3C-CSi [F-43m], Ar interstitial (Arᵢ) by r²SCAN with HSE06 band edges (remark: the carriers may be the host's own; a lower state may be missing) -> zero phonon line (hole capture at charge +1) 1.41 eV, relaxation energy (hole capture at charge +1) 0.33 eV, mean phonon energy (hole capture at charge +1) 85 meV, lower bound on the Huang Rhys factor (hole capture at charge +1) 3.8, classical barrier to nonradiative capture (hole capture at charge +1) 0.91 eV, emission width at 300 K (hole capture at charge +1) 0.41 eV
ordered Hf₀.₅Zr₀.₅O₂ [P-1], N substitutional on O (N_O), ordered alloy, Wyckoff 2i, site environment 1 Hf + 2 Zr + 1 O, d_avg = 2.20 Å by r²SCAN with HSE06 band edges (remark: this method missed its lab check on levels) -> zero phonon line (electron capture at charge 0) 3.33 eV, relaxation energy (electron capture at charge 0) 1.17 eV, mean phonon energy (electron capture at charge 0) 52 meV, lower bound on the Huang Rhys factor (electron capture at charge 0) 22.4, classical barrier to nonradiative capture (electron capture at charge 0) 1.00 eV, emission width at 300 K (electron capture at charge 0) 0.67 eV